Calculated properties

## rhombohedral AlGa2InO6 [R3], R3-type order, 50% pairs of dissimilar atoms
PBEsol results
remark: doubtful: it includes the strain energy of another functional's geometry
energy difference ΔE with respect to the R3 arrangement having 54% dissimilar-atom pairs: 11.15 meV/atom

## rhombohedral Ga2InO6Sc [R3], R3-type order, 50% pairs of dissimilar atoms
LDA results
remark: doubtful: it includes the strain energy of another functional's geometry
energy difference ΔE with respect to the R3 arrangement having 54% dissimilar-atom pairs: 1.372 meV/atom